| crystal | symmetry | functional | result |
|---|---|---|---|
| monoclinic Pt₇Ni₃ | #12 | r2SCAN meta-GGA | absolute value of the spin moment μS at the Ni site (SOC included) 0.99 μB; absolute value of the spin moment μS at the Pt site (SOC included) 0.27 μB; total ms (with SOC) 4.59 μB per formula unit |
| tetragonal SnAu₆Mn | #123 | r2SCAN meta-GGA | absolute value of the spin moment μS at the Mn site (SOC included) 4.37 μB |
| triclinic PtFeLa₂O₆ | #2 | r2SCAN+U | absolute value of the spin moment μS at the Fe site (SOC included) 3.35 μB |
| La3Co4Sn4 | C2/m | r2SCAN meta-GGA | absolute value of the spin moment μS at the Co site (SOC included) 1.70 μB |
| tetragonal MnZr₈Hf₂Sb₅ | #97 | r2SCAN meta-GGA | absolute value of the spin moment μS at the Mn site (SOC included) 3.63 μB |
| monoclinic SnEuI₄ | #12 | r2SCAN+rVV10 | absolute value of the spin moment μS at the Eu site (SOC included) 6.90 μB; total ms (with SOC) 6.98 μB per formula unit |
| KCoNpCl6 | P312 | r2SCAN+U+rVV10 | absolute value of the spin moment μS at the Co site (SOC included) 2.67 μB; absolute value of the spin moment μS at the Np site (SOC included) 3.55 μB |
| monoclinic MnCu₂Tl₂Br₆ | #12 | r2SCAN+U+rVV10 | absolute value of the spin moment μS at the Mn site (SOC included) 4.52 μB |
| Sr2YbRuO6 | P21/c | r2SCAN meta-GGA | absolute value of the spin moment μS at the Yb site (SOC included) 0.85 μB; absolute value of the spin moment μS at the Ru site (SOC included) 1.56 μB |
| Rb4PbNp3O12 | Im-3m | r2SCAN meta-GGA | absolute value of the spin moment μS at the Np site (SOC included) 0.88 μB |
| rhombohedral NbPuO₆ | #148 | r2SCAN meta-GGA | absolute value of the spin moment μS at the Pu site (SOC included) 1.07 μB |
| RbAuPuSe3 | Cmcm | r2SCAN+rVV10 | absolute value of the spin moment μS at the Pu site (SOC included) 4.10 μB |
| triclinic NaCmBr₄ | #2 | r2SCAN+rVV10 | magnitude of the Cm spin magnetic moment with spin-orbit coupling 6.56 μB |
| orthorhombic SnGa₂Sc₆ | #71 | r2SCAN meta-GGA | absolute value of the spin moment μS at the Sc site (SOC included) 0.16 μB; total ms (with SOC) 1.69 μB per formula unit |
| orthorhombic IrMnCuS₄ | #74 | r2SCAN meta-GGA | absolute value of the spin moment μS at the Mn site (SOC included) 3.27 μB; total ms (with SOC) 3.06 μB per formula unit |
| tetragonal SnPd₆Ni | #123 | r2SCAN meta-GGA | absolute value of the spin moment μS at the Ni site (SOC included) 1.02 μB |